Computed values

Within PBEsol+D3(BJ), a $\mathrm{V_{Si}}^{0}$ center (site 3 of 5) in C$_{3}$Si$_{5}$ (Pm) (silicon-rich, 32 atoms/cell) (remark: doubtful: it includes the strain energy of another functional's geometry) is found to have a ΔE$_{f}$ of 0.15 eV. Within PBE, a $\mathrm{V_{Cd}}^{0}$ center in defect chalcopyrite CdGa$_{2}$S$_{4}$ (35-atom cell, chemical potentials of the pure elements) is found to have a ΔE$_{f}$ of 3.95 eV. Within SevenNet-0 (machine-learned potential), a neutral O interstitial in InGa2Al3N6 (Cm) (36-atom cell, from the pure elements) is found to have a ΔE$_{f}$ of 1.29 eV. A $\mathrm{V_{Cr}}^{0}$ center (8-fold site) in chromium telluride Cr$_{2}$Te$_{3}$ (R$\bar{3}$) (tellurium-rich, 30 atoms/cell) was studied in LDA, where its ΔE$_{f}$ equals -0.17 eV. Within r2SCAN+rVV10, a neutral Te vacancy (site 2 of 3) in As2Sb2Se3Te3 (Cm) (30-atom cell, from the pure elements) (remark: doubtful: it includes the strain energy of another functional's geometry) is found to have a ΔE$_{f}$ of 1.21 eV. A $\mathrm{C_{i}}^{0}$ center in Ba-Au compound Ba$_{3}$Au$_{2}$ (R$\bar{3}$) (barium-rich, 30 atoms/cell) was studied in r²SCAN (remark: doubtful: it includes the strain energy of another functional's geometry), where its ΔE$_{f}$ equals 1.36 eV. A $\mathrm{V_{In}}^{0}$ center in indium aluminum oxide InAlO$_{3}$ (R3c) (40-atom cell, chemical potentials of the pure elements) was studied in PET-OMat-S (machine-learned potential), where its ΔE$_{f}$ equals 7.57 eV. A $\mathrm{V_{S}}^{0}$ center in Li$_{3}$PS$_{2}$Se$_{2}$ (P$\bar{4}$2$_{1}$m) (32-atom cell, chemical potentials of the pure elements) was studied in PBE+D3 (remark: doubtful: it includes the strain energy of another functional's geometry), where its ΔE$_{f}$ equals 1.54 eV. A neutral Mo vacancy (site 2 of 2) in W2MoN3 (P3m1) (48-atom cell, from the pure elements) was studied in PBE, where its ΔE$_{f}$ equals 1.37 eV. A $\mathrm{Ge_{i}}^{0}$ center in ordered Ge$_{0.125}$Sn$_{0.875}$ (P$\bar{4}$3m) (tin-rich, 32 atoms/cell) was studied in PBE (remark: doubtful), where its ΔE$_{f}$ equals 1.56 eV. A neutral Al-on-Ga antisite in Ga2AlAs3 (Imm2) (30-atom cell, from the pure elements) was studied in PET-OMat-S (machine-learned potential), where its ΔE$_{f}$ equals -0.30 eV. Within PBE, a neutral O vacancy (next to 4 Mg) in MgZnO2 (P3m1) (32-atom cell, from the pure elements) is found to have a ΔE$_{f}$ of 6.08 eV. A $\mathrm{V_{Rb}}^{0}$ center in cesium rubidium palladium chloride CsRbPdCl$_{6}$ (F$\bar{4}$3m) (36-atom cell, chemical potentials of the pure elements) was studied in PBEsol, where its ΔE$_{f}$ equals 5.45 eV. A $\mathrm{V_{Ni}}^{0}$ center (site 1 of 2) in cobalt nickel silicide CoNi$_{3}$Si$_{8}$ (Pmmm) (24-atom cell, chemical potentials of the pure elements) was studied in PW91, where its ΔE$_{f}$ equals 2.45 eV. A $\mathrm{V_{Ge}}^{0}$ center (next to 3 Ge and 1 Sn) in ordered Sn$_{0.25}$Ge$_{0.75}$ (P6$_{3}$mc) (tin-rich, 32 atoms/cell) was studied in PBE (remark: doubtful: it includes the strain energy of another functional's geometry), where its ΔE$_{f}$ equals 1.09 eV. A $\mathrm{V_{Si}}^{0}$ center in willemite-II N$_{4}$Si$_{3}$ (I$\bar{4}$3d) (silicon-rich, 28 atoms/cell) was studied in PBE, where its ΔE$_{f}$ equals 10.13 eV. A $\mathrm{V_{Pt}}^{0}$ center in Pt-In compound PtIn$_{2}$ (Fm$\bar{3}$m) (indium-rich, 24 atoms/cell) was studied in PBEsol, where its ΔE$_{f}$ equals 0.52 eV. A $\mathrm{V_{Te}}^{0}$ center in ordered Cd$_{0.5}$Zn$_{0.5}$Se$_{0.5}$Te$_{0.5}$ (P3m1) (36-atom cell, chemical potentials of the pure elements) was studied in LDA (remark: doubtful: it includes the strain energy of another functional's geometry), where its ΔE$_{f}$ equals 3.15 eV. Within PBEsol, a $\mathrm{V_{O}}^{0}$ center (site 2 of 9) in rhombohedral Ca$_{3}$O$_{5}$Si (R3m) (27-atom cell, chemical potentials of the pure elements) is found to have a ΔE$_{f}$ of 5.81 eV. Within AM05, a $\mathrm{V_{Ga}}^{0}$ center (2-fold site) in Ru-Ga compound RuGa$_{3}$ (P4$_{2}$/mnm) (ruthenium-rich, 32 atoms/cell) (remark: doubtful: it includes the strain energy of another functional's geometry) is found to have a ΔE$_{f}$ of 2.24 eV. Within SCAN, a neutral Sb vacancy (next to 3 Al and 1 Ga) in GaAl5As4Sb2 (P1) (24-atom cell, from the pure elements) (remark: doubtful: it includes the strain energy of another functional's geometry) is found to have a ΔE$_{f}$ of 3.27 eV. A $\mathrm{S_{i}}^{0}$ center in manganese sulfide MnS (I$\bar{4}$m2) (manganese-rich, 32 atoms/cell) was studied in revPBE (remark: doubtful: it includes the strain energy of another functional's geometry), where its ΔE$_{f}$ equals 3.08 eV. Within SCAN, a $\mathrm{V_{Ni}}^{0}$ center in rutile F$_{2}$Ni (fluorine-rich, 24 atoms/cell) (remark: doubtful: it includes the strain energy of another functional's geometry) is found to have a ΔE$_{f}$ of -1.03 eV. A $\mathrm{V_{Se}}^{0}$ center in strontium magnesium selenide SrMgSe$_{2}$ (R$\bar{3}$m) (biaxial ε$_{∥}$ = -1.5% in (0001) ({111} in cubic indices), 28 atoms/cell, μ$_{i}$ from the pure elements) was studied in SevenNet-0 (machine-learned potential), where its ΔE$_{f}$ equals 2.33 eV.